* TaMoS3Se in P3m1: PBE+D3(BJ) formation enthalpy -1.0 eV per atom
* MnFeCo in I4mm, +2% uniaxial strain along [100]: WC net magnetization 2.0 Bohr magnetons per atom